Tin at the hafnium position in baddeleyite-type HfO$_{2}$ (neutral defects at 1e20 cm⁻³) was studied in PBEsol (partly with r2SCAN force constants) + T-matrix and Boltzmann transport (remark: the same calculation in r2SCAN missed its lab check; the host's anharmonic force constants fit less well than usual), where its ⟨τ$_{ph}$-def⁻¹⟩ at 1.5 THz equals 1.0 ns⁻¹, its ⟨τ$_{ph}$-def⁻¹⟩ at 2 THz equals 3.4 ns⁻¹, its ⟨τ$_{ph}$-def⁻¹⟩ at 3 THz equals 11 ns⁻¹, its ⟨τ$_{ph}$-def⁻¹⟩ at 4 THz equals 19 ns⁻¹, its ⟨τ$_{ph}$-def⁻¹⟩ at 6 THz equals 20 ns⁻¹ and its ⟨τ$_{ph}$-def⁻¹⟩ at 8 THz equals 30 ns⁻¹. Within r2SCAN+rVV10, SiH$_{4}$ on Ge(111) terminated by one Cl atom per surface Ge atom (associative (non-dissociative) adsorption at 0.80 nm⁻²) is found to have a net Bader charge of the adsorbate of 0.01 e and a VL shift upon adsorption of 0.00 eV.